Computed values

compound & space group & system & theory & theoretical VBM–CBM gap [eV] & measured \\
\hline
ZrCrN2 & P-6m2 & on the lattice of ZrWN2 & GGA-PBE & 0.00 & - \\
NbWMo$_{2}$S$_{8}$ & Pmm2 & ε_[100] = -3%, uniaxial & PBE+D3(BJ) & 0.00 & - \\
rutile (TiO$_{2}$) & - & -1.5% (001) biaxial strain & GW (G0W0 from PBE) & 3.17 & unstrained TiO2 (rutile, P42/mnm): band gap = 3.0 eV (bulk) \\
Ga$_{3}$AsSb$_{2}$ & Cm & ordered, space group Imm2 & GGA-PBEsol & 0.00 & - \\